Formula & Symmetry & System & Functional & Remark & Surface energy [J/m2] \\
\hline
InCuPI & R3m, #160 & (11-20) surface plane, d$_{slab}$ = 14.5 Å & PBE & doubtful: it includes the strain energy of another functional's geometry & 0.3 \\
Ni$_2$CoSi$_6$ & Immm, #71 & (100) surface plane, d$_{slab}$ = 5.7 Å & PBE & - & 1.5 \\
Cs$_2$S$_3$ & Cmc2$_1$, #36 & (100) surface plane, d$_{slab}$ = 15.1 Å & PBE & doubtful: it includes the strain energy of another functional's geometry & 0.2 \\
chalcopyrite MgSiAs$_2$ & - & (110) surface plane, d$_{slab}$ = 8.4 Å & SevenNet-l3i5+D3(BJ) (machine-learned potential) & - & 0.8 \\
B20 CoSi & P2$_1$3, #198 & (001) surface plane, d$_{slab}$ = 8.8 Å & WC & doubtful: it includes the strain energy of another functional's geometry & 2.4 \\
HfTiC2 & P4/mmm & (110) surface, 6.7 Å film & PBEsol & - & 1.9 \\
ilmenite-type SnZnO$_3$ & - & (0001) surface plane, d$_{slab}$ = 19.1 Å & LDA & doubtful: it includes the strain energy of another functional's geometry & 0.5 \\
Zn$_4$MgS$_4$Se & R3m, #160 & (11-20) surface plane, d$_{slab}$ = 3.9 Å & PBEsol & - & 0.4 \\
GaRu$_2$P & P2$_1$, #4 & (100) surface plane, d$_{slab}$ = 9.5 Å & LAK & doubtful: it includes the strain energy of another functional's geometry & 1.8 \\
AuNa$_2$ & I4/mcm, #140 & (101) surface plane, d$_{slab}$ = 4.3 Å & r2SCAN+SOC & doubtful: it includes the strain energy of another functional's geometry & 0.4 \\
AlPtCo$_2$ & Pmmm, #47 & (110) surface plane, d$_{slab}$ = 4.3 Å & PBEsol & - & 1.8 \\
SnCuAg & I4/mmm, #139 & (001) surface plane, d$_{slab}$ = 12.8 Å & PBE & - & 0.4 \\